{"compound": "B6CaO12Pb2", "space_group": "R-3, No. 148", "method": "DFT-PBEsol", "formation energy [eV per atom]": -2.36}
{"compound": "Bi2CdCsMgNa", "space_group": "Pmm2, No. 25", "method": "DFT-PBEsol", "formation energy [eV per atom]": -0.37}
{"compound": "Ge2SrTe3", "space_group": "Immm, No. 71", "method": "PET-OMat-S (machine-learned potential)", "formation energy [eV per atom]": -0.56}
{"compound": "BePb3SSe3", "space_group": "Cm, No. 8", "method": "DFT (LDA)", "remark": "doubtful: it includes the strain energy of another functional's geometry", "formation energy [eV per atom]": -0.47}
{"compound": "Fe3In", "space_group": "P63/mmc", "method": "DFT-PBEsol", "formation energy [eV per atom]": 0.10}
{"compound": "Ag8In3Bi", "space_group": "R3m", "method": "SG4", "formation energy [eV per atom]": 0.00}
{"compound": "Cu2In3Sn2", "space_group": "C2/m, No. 12", "method": "optPBE-vdW", "remark": "doubtful: it includes the strain energy of another functional's geometry", "formation energy [eV per atom]": 0.10}
{"compound": "As5BGa2In2", "space_group": "R3m, No. 160", "method": "DFT-PBEsol", "formation energy [eV per atom]": -0.02}
{"compound": "PtAg2Sn4", "space_group": "C2/m", "method": "DFT-PBEsol", "formation energy [eV per atom]": -0.21}
{"compound": "MgCu2I4", "space_group": "I-42m", "method": "DFT (r2SCAN)", "formation energy [eV per atom]": -0.75}
{"compound": "CdMnO3", "space_group": "I4/mcm, No. 140", "method": "TPSS", "remark": "not the ground state; doubtful: it includes the strain energy of another functional's geometry", "formation energy [eV per atom]": -1.40}
{"compound": "Ag2CuPTe4", "space_group": "I-4, No. 82", "method": "DFT-PBEsol", "formation energy [eV per atom]": 0.05}
{"compound": "KIn3Sb2Te2", "space_group": "P-4m2", "method": "DFT-PBEsol", "formation energy [eV per atom]": -0.30}
{"compound": "AlCuPt3Ti", "space_group": "Amm2, No. 38", "method": "revTPSS", "remark": "doubtful: it includes the strain energy of another functional's geometry", "formation energy [eV per atom]": -0.68}
{"compound": "VMo5N3", "space_group": "P3m1", "method": "DFT (r2SCAN)", "formation energy [eV per atom]": -0.40}
{"compound": "Ca3MgIn16", "space_group": "Pm", "method": "DFT (r2SCAN)", "remark": "doubtful: it includes the strain energy of another functional's geometry", "formation energy [eV per atom]": -0.20}
{"compound": "As3Co4Hf8P", "space_group": "Cm, No. 8", "method": "hybrid DFT (HSE06)", "remark": "doubtful: it includes the strain energy of another functional's geometry", "formation energy [eV per atom]": -0.73}
{"compound": "Co3Fe2Pt4", "space_group": "C2/m, No. 12", "method": "hybrid DFT (HSE06)", "remark": "doubtful: it includes the strain energy of another functional's geometry", "formation energy [eV per atom]": -0.42}
{"compound": "InLaSe2", "space_group": "R3m, No. 160", "method": "DFT-PBEsol", "formation energy [eV per atom]": -1.28}
{"compound": "AsGaIn3P3", "space_group": "Pm, No. 6", "method": "PET-OMat-S (machine-learned potential)", "formation energy [eV per atom]": -0.25}
{"compound": "HfMgMn2O6", "space_group": "R3, No. 146", "method": "DFT (r2SCAN)", "formation energy [eV per atom]": -2.79}
{"compound": "Co4Ru5", "space_group": "I4/mmm, No. 139", "method": "SevenNet-0 (machine-learned potential)", "formation energy [eV per atom]": 0.12}
{"compound": "PdTa", "space_group": "Pm-3m, No. 221", "method": "hybrid DFT (HSE06)", "formation energy [eV per atom]": -0.03}
{"compound": "F6NiScTl", "space_group": "P312, No. 149", "method": "hybrid DFT (HSE06)", "remark": "doubtful: it includes the strain energy of another functional's geometry", "formation energy [eV per atom]": -3.09}